Computed values

According to HSE06 on r2SCAN geometries, GaSb (F-43m) with 6.25% of the Ga atoms replaced by Si (1.1×10²¹ cm⁻³) (periodic array of neutral dopants, at the undoped r2SCAN+rVV10 lattice, no spin-orbit coupling) (remark: this method missed its lab check) has a computed energy gap change due to doping, between the band edges of host character of -0.128 eV.
At the LAK on r2SCAN geometries level, Si-doped In2O3 (Ia-3, 4.8×10²⁰ cm⁻³, 1.56% of In sites substituted) (periodic array of neutral dopants, site beside 6 O, at the undoped r2SCAN lattice, site symmetry -3, no spin-orbit coupling) (remark: the same calculation in HSE06 missed its lab check; another form is close in energy, and other methods may prefer it) shows a computed energy gap change due to doping, between the band edges of host character of -0.048 eV.
At the r²SCAN level, F-43m InSb containing 9.0×10²⁰ cm⁻³ of S_Sb defects (6.25% of Sb sites) (periodic array of neutral dopants, at the undoped r2SCAN+rVV10 lattice, no spin-orbit coupling) (remark: the same calculation in HSE06 missed its lab check; the doped cell's gap is inverted) shows a computed energy gap change due to doping, between the band edges of host character of -0.217 eV.
According to HSE06 on r2SCAN geometries, GaSb (F-43m) with 6.25% of the Ga atoms replaced by Zn (1.1×10²¹ cm⁻³) (periodic array of neutral dopants, at the undoped r2SCAN+rVV10 lattice, no spin-orbit coupling) (remark: this method missed its lab check) has a computed energy gap change due to doping, between the band edges of host character of -0.005 eV.
At the LAK on r2SCAN geometries level, F-43m InSb containing 2.3×10²⁰ cm⁻³ of Te_Sb defects (1.56% of Sb sites) (periodic array of neutral dopants, at the undoped r2SCAN+rVV10 lattice, no spin-orbit coupling) (remark: the same calculation in HSE06 missed its lab check) shows a computed energy gap change due to doping, between the band edges of host character of -0.011 eV.
According to r2SCAN on r2SCAN+rVV10 geometries, Os-doped 2H-MoS2 (P63/mmc) with 4.17% of Mo sites substituted (7.7×10²⁰ cm⁻³) (bulk layered crystal, periodic array of neutral dopants, at the undoped r2SCAN+rVV10 lattice, site symmetry mm2, no spin-orbit coupling) (remark: not checked against measurements; other states lie between the host-like edges) has a computed energy gap change due to doping, between the band edges of host character of 0.054 eV.
At the LAK on r2SCAN geometries level, heavily Cd-doped GaAlAs2 (P-4m2) with 6.25% substitution on the Al sublattice (6.8×10²⁰ cm⁻³) (ordered alloy, periodic array of neutral dopants, at the undoped r2SCAN lattice, no spin-orbit coupling) (remark: the same calculation in HSE06 missed its lab check) shows a computed energy gap change due to doping, between the band edges of host character of -0.098 eV.
According to r²SCAN, F-43m InSb containing 4.5×10²⁰ cm⁻³ of Ge_Sb defects (3.12% of Sb sites) (periodic array of neutral dopants, at the undoped r2SCAN+rVV10 lattice, no spin-orbit coupling) (remark: the same calculation in HSE06 missed its lab check) has a computed energy gap change due to doping, between the band edges of host character of -0.032 eV.
At the HSE06 on r2SCAN geometries level, crystalline InGaZnO4 (R3m) at a substitutional La doping level of 1.4×10²¹/cm³ (Ga-site fraction 11.1%) (crystal with Ga and Zn in separate layers, periodic array of neutral dopants, at the undoped r2SCAN lattice, no spin-orbit coupling) (remark: this method missed its lab check) shows a computed energy gap change due to doping, between the band edges of host character of 0.110 eV.
According to LAK on r2SCAN geometries, anatase-phase TiO2 (space group I41/amd) with 3.12% of the Ti atoms replaced by Ge (9.1×10²⁰ cm⁻³) (periodic array of neutral dopants, at the undoped r2SCAN lattice, no spin-orbit coupling) (remark: the same calculation in HSE06 missed its lab check) has a computed energy gap change due to doping, between the band edges of host character of 0.035 eV.
At the r²SCAN level, α-Ga2O3 (R-3c) with a 6.25% Si fraction on the Ga sublattice (2.6×10²¹ cm⁻³) (periodic array of neutral dopants, at the undoped r2SCAN lattice, no spin-orbit coupling) (remark: the same calculation in HSE06 missed its lab check) shows a computed energy gap change due to doping, between the band edges of host character of -0.123 eV.
At the LAK on r2SCAN geometries level, Tl-doped Si3Ge (P-4m2, 1.5×10²¹ cm⁻³, 12.5% of Ge sites substituted) (ordered alloy, periodic array of neutral dopants, at the undoped r2SCAN lattice, no spin-orbit coupling) (remark: the same calculation in HSE06 missed its lab check) shows a computed energy gap change due to doping, between the band edges of host character of -0.324 eV.
At the TASK on r2SCAN geometries level, rutile GeO2 (P42/mnm) with Sn/(Sn+Ge) = 2.08% (7.5×10²⁰ cm⁻³) (periodic array of neutral dopants, at the undoped r2SCAN lattice, no spin-orbit coupling) (remark: the same calculation in HSE06 missed its lab check) shows a computed energy gap change due to doping, between the band edges of host character of 0.050 eV.
According to LAK on r2SCAN geometries, GaN (space group P63mc) doped with 1.2×10²¹ cm⁻³ Sn (2.78% of the N sublattice) (periodic array of neutral dopants, at the undoped r2SCAN lattice, no spin-orbit coupling) (remark: not checked against measurements) has a computed energy gap change due to doping, between the band edges of host character of 0.179 eV.
According to r2SCAN on r2SCAN+rVV10 geometries, 2H-MoTe2 (P63/mmc) with Si on 2.08% of the Te sites (5.4×10²⁰ cm⁻³) (bulk layered crystal, periodic array of neutral dopants, at the undoped r2SCAN+rVV10 lattice, no spin-orbit coupling) (remark: not checked against measurements) has a computed energy gap change due to doping, between the band edges of host character of 0.020 eV.
At the HSE06 on r2SCAN geometries level, ZnTe (F-43m) with 6.25% of the Te atoms replaced by N (1.1×10²¹ cm⁻³) (periodic array of neutral dopants, at the undoped r2SCAN+rVV10 lattice, no spin-orbit coupling) (remark: this method missed its lab check) shows a computed energy gap change due to doping, between the band edges of host character of -0.560 eV.